First-principles data

Within r²SCAN+rVV10, an N atom (in F2N; bonded to 2 F, and to Ge of the surface) of reacted NF3 (split into F2N (on Ge) and F (on Si)) on (2×1)-reconstructed Si0.5Ge0.5(100) with each dimer atom capped by a single H (surface coverage 0.82 nm⁻²) (remark: one random arrangement of the alloy; other products may be lower) is found to have a minimum N–F bond length of 1.42 Å, a longest N–F bond length of 1.43 Å, an adsorbate–surface N–Ge bond length of 1.98 Å and a z − z(top heavy atom of the adsorbate-free surface) of 1.9 Å.